Simulation summary

Task: estimate the r²SCAN result for a Ta dopant on a Mo site in orthorhombic TiMoSi (Ima2, No. 46) (with 12.5% tantalum).
Answer: density of states within about 0.4 eV of the Fermi level 0.688 states/eV per atom

Q: What does GGA-PBE give for a (100)-oriented film of ZrO2 (zirconium dioxide) (thickness ≈ 9 Å, Ti substituted for the outermost Zr)?
A: The electron affinity is 4.40 eV.